## Sc5InN6 (C2/m), +0.5% biaxial strain in the (100) plane
PBEsol results
maximum distance from Sc to its first-shell neighbors: 2.284 Å
ε$_{zz}$ (z normal to the (100) plane): -0.264 %

## RuNbCN (P-6m2)
PET-OMAD-S (machine-learned potential) results
remark: without LO-TO splitting
maximum zone-center phonon frequency (no LO-TO splitting): 594 1/cm